Calculated properties

Formula, Symmetry, Method, Result
pentacopper silicide, "P21, monoclinic", r2SCAN, cell volume per atom 12 A^3/atom
SnAlLaBaO6, "F-43m, cubic", "a calculation of effective masses (r2SCAN on HSE06's structure, without spin-orbit coupling)", "m*_DOS,e 47.67 m0; hole density-of-states effective mass 6.24 m0; mean hole effective mass m_h* 1.78 m0; smallest vertical gap to the next band up among states near the conduction band edge 0.00 eV; splitting between the spin-up and spin-down conduction band minima 0.00 eV; splitting between the lowest and next conduction bands at the conduction band minimum 0.14 eV"